Calculated properties

crystal, case, method, remark, result
amorphous In-Ga oxide (In:Ga = 1:1), "In atom (bonded to 5 O; 3.53 Å from the defect) at an O vacancy holding one H (charge +1; as H on metal; the missing O was bonded to 1 In and 2 Ga; nearest metals Ga at 1.6 Å, In at 2.1 Å, Ga at 2.1 Å, In at 3.5 Å and Ga at 3.7 Å)", r²SCAN, "such values missed their lab check, which had only other elements; a learned potential made the glass", quadrupole coupling C_Q of ¹¹⁵In -263 MHz; field-gradient asymmetry η 0.58
amorphous InZnO_x (In/Zn = 2/1), "In atom (bonded to 6 O; 3.31 Å from the defect) at an O vacancy (charge 0; the missing O was bonded to 1 In and 3 Zn; nearest metals Zn at 1.9 Å, In at 2.2 Å, Zn at 2.3 Å, Zn at 2.3 Å and In at 3.3 Å)", r²SCAN, "such values missed their lab check, which had only other elements; a learned potential made the glass; includes a lasting rearrangement of the glass", quadrupole coupling C_Q of ¹¹⁵In 176 MHz; field-gradient asymmetry η 0.45
amorphous InGaO_x (In/Ga = 2/1), "In atom (bonded to 5 O; 3.61 Å from the defect) at an O vacancy (charge +2; the missing O was bonded to 2 In and 1 Ga; nearest metals Ga at 2.0 Å, In at 2.0 Å, In at 2.5 Å, In at 3.4 Å and In at 3.4 Å)", HSE06 on r2SCAN geometries, "such values missed their lab check, which had only other elements; a learned potential made the glass", quadrupole coupling C_Q of ¹¹⁵In -164 MHz
amorphous In-Ga-Zn oxide (In:Ga:Zn = 2:1:2), "In atom (bonded to 5 O and 1 H; to 5 O without the defect; 2.22 Å from the defect) at interstitial H (charge -1; as H on metal; nearest metals In at 1.8 Å, In at 2.2 Å, Ga at 2.7 Å, Zn at 2.8 Å and Ga at 2.9 Å)", LAK on r2SCAN geometries, "such values missed their lab check, which had only other elements; a learned potential made the glass; usually not the lowest form at this charge", quadrupole coupling C_Q of ¹¹⁵In -121 MHz